Computed values

r2SCAN+U predicts that Rb3K2PuO6 (C2/m, no. 12) has a sizes of spin moments (with spin-orbit coupling, Pu) of 1.19 μB and a net spin moment (with spin-orbit coupling) of 0.97 μB per formula unit.
r2SCAN+U gives CaUF6 (Fm-3m, no. 225) a sizes of spin moments (with spin-orbit coupling, U) of 1.57 μB and a net spin moment (with spin-orbit coupling) of 1.90 μB per formula unit.